DFT results

| crystal | space group | system | functional | remark | result |
|---|---|---|---|---|---|
| Ti2AlN | P63/mmc, No. 194 | Ir(i) defect | optB86b-vdW on r2SCAN geometries | not checked against measurements | solution energy of Ir relative to bulk Ir 0.80 eV |
| ferroelectric orthorhombic HfO2 | - | Al(Hf) defect, μ_tot(q = +1) = 2 μB, μ_tot(q = 0) = 1 μB | HSE06 | the same atoms are lower as another defect; from an extrapolated curve; such values missed their lab check | reorganisation energy λ for q = +1, starting at the q = 0 equilibrium geometry 1.05 eV; Huang–Rhys factor for lattice relaxation after the charge-state change 0 → +1, evaluated in charge state +1 31 |
| V_O+Cl near the SiO2/Si0.75Ge0.25(001) interface, with the Si0.75Ge0.25 strained to Si | - | at a depth of 0.3 Å in the Si0.75Ge0.25 from interface 1 | HSE06 | one site in one model | net spin magnetic moment in charge state 0 1 μB; minimum bond length at the Cl atom (Cl–Si bond), charge state 0 2.077 Å; IAO charge of the Cl atom, charge state 0 -0.23 e; largest Hirshfeld-projected spin on any one atom, an Si atom, charge state 0 0.45 μB |
| β-Si3N4 | P63/m | Mg on Si's site next to P on Si's site, charge 0, spin 1/2, about C1 symmetry, nucleus: Si with 4 N at 1.73 to 1.74 Å, 3.31 Å from the atom with the most spin | HSE06 | the isotropic part lacks core polarization | ²⁹Si HFC A_xx (principal value of smallest magnitude) 3.36 MHz; ²⁹Si A-tensor principal component of second-largest magnitude 4.84 MHz; largest-magnitude principal value of the ²⁹Si hyperfine tensor 4.99 MHz |
| sinoite (Si2N2O) | - | Ni(Si) defect, μ_tot(q = 0) = 4 μB, μ_tot(q = -1) = 3 μB | DD-r2SCAN | the spin is unsure | (-/0) defect level above the top of the valence band 1.91 eV; (-/0) defect level below the bottom of the conduction band 6.13 eV |
| amorphous oxide of Ga and Zn in the atomic ratio 2:1 | - | O atom (neighbours Ga at 1.91 Å (which has 4 O), Ga at 1.97 Å (4 O), Ga at 2.09 Å (5 O), Zn at 2.25 Å (4 O); 2.0 Å from the defect) at an O vacancy (charge +2; the missing O was bonded to 2 Ga and 1 Zn; nearest metals Zn at 1.9 Å, Ga at 1.9 Å, Ga at 3.0 Å, Zn at 3.3 Å and Ga at 3.5 Å), convolved with a 1 eV broadening function, energies calibrated on the observed peak of ZnO | r2SCAN with a full core hole | such values missed their lab check; a learned potential made the glass | O K-edge onset energy (σ = 0.25 Mb) 532.24 eV; center of gravity of the O K-edge absorption from 528 to 548 eV 538.52 eV; energy of the 1st of 2 peaks in the oxygen K-edge X-ray absorption spectrum 534.2 eV; O K-edge absorption peak energy (2nd of 2 peaks) 537.8 eV |
| 4H-SiC slab with a bare (11-20) face | - | surface C atom (bonded to 3 Si, and to C of the adsorbate; 0.1 Å above the adsorbate-free surface's top heavy atom) beside intact adsorbed acetylacetone (enol), surface concentration Γ = 0.93 nm⁻² | HSE06 ΔSCF on r2SCAN+rVV10 geometries | at best metastable, as a reacted form is lower | C 1s binding energy (referenced to the vacuum level of the adsorbate-free surface, calibrated to one measured line) 289.03 eV; carbon 1s core-electron binding energy shift (ΔCEBE) from the same level in the substrate 1.13 eV |
| InGaZnO4 quenched into the amorphous state at 3 K ps⁻¹ | - | O atom (neighbours Ga at 1.88 Å (which has 4 O), Ga at 2.00 Å (5 O), In at 2.18 Å (5 O), In at 2.28 Å (5 O); 2.24 Å from the defect) at an O vacancy (charge 0; the missing O was bonded to 3 In; nearest metals In at 1.7 Å, In at 2.1 Å, In at 2.4 Å, Ga at 2.9 Å and Ga at 3.5 Å), convolved with a 1 eV broadening function, energies calibrated on the observed peak of ZnO | LAK with a full core hole on r2SCAN geometries | not checked against measurements; a learned potential made the glass | X-ray absorption cross-section σ at O K-edge peak 1 of 4 1.06 Mb; X-ray absorption cross-section σ at the 2nd of 4 O K-edge peaks 0.84 Mb; photoabsorption cross-section σ at the 3rd of 4 O K-edge peaks 0.87 Mb; maximum cross-section of the 4th of 4 peaks in the O K-edge absorption spectrum 0.43 Mb |
| rutile SnO2 | P42/mnm | Ga on Sn's site next to In on Sn's site, charge -1, spin 1/2, about Cs symmetry, nucleus: Sn with 6 O at 2.05 to 2.09 Å, 3.61 Å from the atom with the most spin | DD-PBE0 on HSE06 geometries | the isotropic part lacks core polarization | isotropic ¹¹⁹Sn hyperfine coupling constant A_iso 16.3 MHz; ¹¹⁹Sn dipolar hyperfine coupling T (A∥ = a_iso + 2T) -0.46 MHz |
| oxygen vacancy with an added fluorine atom near the interface of monoclinic HfO2(001) deposited on amorphous SiO2 | - | at a depth of 0.5 Å in monoclinic HfO2 from interface 2 | r²SCAN | one site in one model; includes a wider rearrangement of the stack; the same calculation in HSE06 missed its lab check | defect level (+1/-1) measured from the valence band edge of monoclinic HfO2 3.12 eV; defect level (-1/-2) measured from the valence band edge of monoclinic HfO2 4.51 eV |
| Mo(C6H6)2 on C6H6-precovered Mo(321) (1.2 C6H6/nm²) | - | slab area 1.67 × 10⁻¹⁴ cm² per cell | RPBE//rev-vdW-DF2 | the same calculation in rev-vdW-DF2 missed its lab check on clean surfaces; an adsorbate's ring lies on the surface, and has nearly left its metal | E_ad (negative = bound) -1.14 eV; weakening of adsorption relative to the clean surface (positive if weaker) 1.47 eV |
| monoclinic (P21/c) Hf0.5Zr0.5O2 with Sc on 12.5% of the cation sites and compensating vacancies on 3.12% of the O sites | - | clamped to the polar phase's (001) plane at -2% biaxial strain, in its own lowest orientation, one quasi-random Hf14Zr14Sc4O62 cell | LDA | not checked against measurements; the polar phase is strongly distorted | energy difference from the polar Pca2_1 film, E − E_film(Pca2_1) -6.7 meV per formula unit |
| Co_4 on Si(111):CH3, one CH3 per outermost Si atom | - | lowest-energy 2D structure, lying flat | r2SCAN+rVV10 | may include a change of the surface itself; an atom lies within the surface; the lowest form lies wholly beneath the top layer; its magnetic state differs between methods; the flat form isn't level | shortest distance to a surface Si atom 2.24 Å; cluster net charge from Bader analysis -1.01 e; cluster–support adhesion energy, E_adh (gas-phase cluster fixed in the adsorbed geometry as reference, positive for binding) 10.92 eV |
| B-Nb2O5 | - | Ga(Nb) defect | DD-RSH-CAM | - | (-/0) defect level above the top of the valence band 1.72 eV; (-/0) defect level below the bottom of the conduction band 3.09 eV |
| bond-breaking step that turns adsorbed CH3CHCH into adsorbed CH3CCH plus hydrogen adatom on Si/Ti-terminated Ti5Si3(0001) | - | - | r2SCAN+rVV10//rev-vdW-DF2 | not checked against measurements; run without spin, with rev-vdW-DF2's change with spin added; the program warned about an electronic state | reaction energy at infinite separation of the adsorbed species -2.11 eV |
| amorphous oxide of In and Zn in the atomic ratio 1:5 | - | O atom (neighbours Zn at 2.07 Å (which has 3 O), Zn at 2.11 Å (5 O), Zn at 2.11 Å (4 O), Zn at 2.14 Å (4 O), In at 2.24 Å (6 O); 2.58 Å from the defect) at an O vacancy (charge 0; the missing O was bonded to 4 Zn; nearest metals Zn at 1.7 Å, Zn at 1.7 Å, Zn at 1.8 Å, Zn at 2.4 Å and Zn at 3.2 Å) | r2SCAN with a full core hole | such values missed their lab check; a learned potential made the glass | O K-edge absorption onset shift relative to the same atom without the defect -0.31 eV; O K-edge absorption centroid shift relative to the same atom without the defect -0.23 eV |